DFT results

WHf2B6 in #166 | r2SCAN | calculated band gap: 0.00 eV
Mg2Li3SbTe2 in #119 | HSE06 | calculated band gap: 2.56 eV
PbF4 in I41/amd | HSE06 | calculated band gap: 3.23 eV
Mg2I3 in #162 | r2SCAN+rVV10 | calculated band gap: 0.84 eV
Ca3Pb2Bi2O12 in P-31c | HSE06 | calculated band gap: 2.68 eV
Zn2GeO4 (zinc orthogermanate) in #122, start: r²SCAN | GW (G0W0 from r2SCAN) | calculated band gap: 4.46 eV; vs observed: Zn2GeO4 (R-3): band gap 4.68 eV
KTaO3 (potassium tantalum oxide) in #221 | HSE06 | calculated band gap: 3.60 eV; vs observed: band gap 3.65 eV (cubic perovskite, 77 K, second of two analyses of same data, Faraday effect)
LuNa3I6 in #163 | HSE06 | calculated band gap: 4.73 eV
Ba2OTe in P4/nmm | HSE06 | calculated band gap: 2.61 eV; vs observed: optical gap 3.0 eV (approximate value)
LiCl (lithium chloride) in #129 | optB86b-vdW | calculated band gap: 5.72 eV; vs observed: LiCl (phase not stated): band gap 9.4 eV (minimum gap)
NaLiS in P4/nmm | r2SCAN | calculated band gap: 3.88 eV
Co4Zn3Ge3 in I4/mmm | r2SCAN | calculated band gap: 0.00 eV
LiZnVO4 in R-3 | HSE06 | calculated band gap: 5.08 eV
Er2TeS2 in #71 | HSE06 (remark: 4f levels left out) | calculated band gap: 2.45 eV
PbPdO2 (lead palladium oxide) in #74 | HSE06 | calculated band gap: 0.87 eV
LiOH (anhydrous lithium hydroxide) in #129 | DD-r2SCANH | calculated band gap: 9.10 eV
1T-Sc2CCl2 in P-3m1 | GW (G0W0 from r2SCAN) | calculated band gap: 2.01 eV
Zn2Pt3Ac in #191 | PBE | calculated band gap: 0.00 eV
LiMgHf2Sn2 in P-4m2 | PBE | calculated band gap: 0.00 eV
Ga4In3Pt3 in #229, treated as non-magnetic | r2SCAN+rVV10 | calculated band gap: 0.00 eV
Nd2O2Te (neodymium oxytelluride) in #139 | r2SCAN+rVV10 (remark: 4f levels left out) | calculated band gap: 1.97 eV
W2Se3S in P21/m | r2SCAN+rVV10 | calculated band gap: 1.07 eV
LiTl3Cl6 in Fm-3m | HSE06 | calculated band gap: 2.95 eV
Cu2SiSe3 in #9 | HSE06 | calculated band gap: 1.05 eV